Crystal  Space group  Method  Remark  Energy of mixing from HfSSe and HfSTe in the C2/m structure [meV/atom]
Hf2S2TeSe  P-1  DFT (LDA)  doubtful: it includes the strain energy of another functional's geometry  5.058